Calculated properties

Q: What does PET-MAD-S 1.6 (machine-learned potential) give for Na2Li4PSb (space group Pmm2) (remark: without LO-TO splitting)?
A: The top optical phonon is 454 cm-1.

Task: estimate the HSE06 result for SrCa2F6 (space group P-31m) (remark: without LO-TO splitting).
Answer: top optical phonon 385 cm-1

Task: estimate the MACE-MPA-0+D3(BJ) (machine-learned potential) result for V4IBr7 (space group P3m1) (remark: not the ground state).
Answer: shear modulus (Hill average) 13.79 GPa, Young's modulus (Hill average) 32.17 GPa, highest zone-centre vibration of the computed cell 235.5 cm⁻¹, energy of mixing from VI2 and VBr2 in the P-3m1 structure 10.32 meV/atom and Poisson's ratio (Hill average) 0.166

Task: estimate the r²SCAN+SOC result for Sc4CS2 (space group Cmmm).
Answer: density of states within about 0.2 eV of the Fermi level 0.472 states/eV per atom